Simulation summary

C15 KBi2, V(Bi)^{0}, 24-atom cell | DFT (PBE) (remark: doubtful: the k-mesh, or the interpolation on it, may be too coarse) | mean density of states in a window of roughly ±0.4 eV centred on E_F: 0.317 states/eV per atom
TaNbWS6 (Cm, #8) | DFT (LDA) (remark: doubtful: the average over energy may be far from the value at the Fermi level itself, and can even change the other way) | mean density of states in a window of roughly ±0.4 eV centred on E_F: 0.392 states/eV per atom